r2SCAN meta-GGA predicts that AlB2-type zirconium boride (P6/mmm) has a resistivity times mean free path, ρλ (along c) of 24.05 10⁻¹⁶ Ω m².
r2SCAN meta-GGA gives intermetallic Mo3W2Ru (P4/mmm) a resistivity times mean free path, ρλ (along c) of 10.84 10⁻¹⁶ Ω m².
r2SCAN meta-GGA gives intermetallic MgCuIn (I4mm) a resistivity times mean free path, ρλ (along c) of 34.00 10⁻¹⁶ Ω m².
r2SCAN meta-GGA gives intermetallic Cu3Sn (I4/mmm) (remark: doubtful: two programs disagree under PBEsol) a resistivity times mean free path, ρλ (along c) of 9.780 10⁻¹⁶ Ω m².
DFT (PBEsol) gives intermetallic YCu2Ga2 (I4/mmm) (constrained to the YZn2Ga2 lattice) a resistivity times mean free path, ρλ (along c) of 12.60 10⁻¹⁶ Ω m².
r2SCAN meta-GGA gives intermetallic LaAuZn3 (I4mm) a resistivity times mean free path, ρλ (along c) of 15.27 10⁻¹⁶ Ω m².
DFT (PBEsol) gives intermetallic MgY2 (P4/mmm) a resistivity times mean free path, ρλ (along c) of 19.16 10⁻¹⁶ Ω m².
DFT (PBEsol) predicts that SnTe (P42/mmc) (on the lattice of PtTe) has a resistivity times mean free path, ρλ (along c) of 11.91 10⁻¹⁶ Ω m².
DFT (PBEsol) predicts that La2Rh3Ge (lanthanum rhodium germanide) (R-3m) (constrained to the Y2Rh3Ge lattice) has a resistivity times mean free path, ρλ (along c) of 9.643 10⁻¹⁶ Ω m².
r2SCAN meta-GGA gives intermetallic Rh2PtIn (I4/mmm) a resistivity times mean free path, ρλ (along c) of 12.38 10⁻¹⁶ Ω m².
DFT (PBEsol) predicts that InCu3O2 (indium copper oxide) (R-3m) (at a pressure of 5 GPa) has a resistivity times mean free path, ρλ (along c) of 96.75 10⁻¹⁶ Ω m².
DFT (PBEsol) gives intermetallic ZnScZr2 (P4mm) (remark: doubtful: two programs disagree under PBEsol) a resistivity times mean free path, ρλ (along c) of 42.84 10⁻¹⁶ Ω m².
r2SCAN meta-GGA gives Zr2O (zirconium oxide) (P4_2/mnm) a resistivity times mean free path, ρλ (along c) of 14.33 10⁻¹⁶ Ω m².
DFT (PBEsol) predicts that intermetallic AgPt5 (P4/mmm) has a resistivity times mean free path, ρλ (along c) of 11.24 10⁻¹⁶ Ω m².
DFT (PBEsol) predicts that BaRuTe (barium ruthenium telluride) (P-6m2) has a resistivity times mean free path, ρλ (along c) of 224.0 10⁻¹⁶ Ω m².
DFT (PBEsol) predicts that LaZnSn2Si (I4mm) (on the lattice of LaZnAl2Si) has a resistivity times mean free path, ρλ (along c) of 16.62 10⁻¹⁶ Ω m².